Computed values

Sc3HfPd4 in R-3m was studied in r²SCAN, where its width of the hyperbolic region equals 0.00 eV and its average imaginary part of the interband relative permittivity (800–2500 nm) equals 20.
Ba2Zn4Ga3Sn in P-4m2 was studied in r²SCAN, where its width of the hyperbolic region equals 0.00 eV and its average imaginary part of the interband relative permittivity (800–2500 nm) equals 24.
Within r2SCAN+rVV10, La5AsS4 in I4/mmm is found to have a width of the hyperbolic region of 0.00 eV and an average imaginary part of the interband relative permittivity (800–2500 nm) of 4.3.
Within r²SCAN, SrCa<sub>2</sub>Pt<sub>2</sub> in Cmc2<sub>1</sub> is found to have a width of the hyperbolic region of 0.00 eV and an average imaginary part of the interband relative permittivity (800–2500 nm) of 32.